Formula & Symmetry & Theory & Result \\
\hline
Gd$_{6}$IrO$_{12}$ & R$\bar{3}$ & r2SCAN & largest sphere-integrated spin magnetisation 6.83 μB \\
CrTiO$_{3}$(OH) & Pmc2$_{1}$ & r2SCAN+U & largest sphere-integrated spin magnetisation 2.39 μB; E(best non-AM order) − E(best AM order) -5.6 meV per magnetic atom \\